Computed values

Measurements on AgCl (Fm-3m) find an electronic permittivity of 4.04 (NaCl type). RPBE gives rock-salt silver monochloride (Fm$\bar{3}$m) an ε$_{inf}$ of 4.53.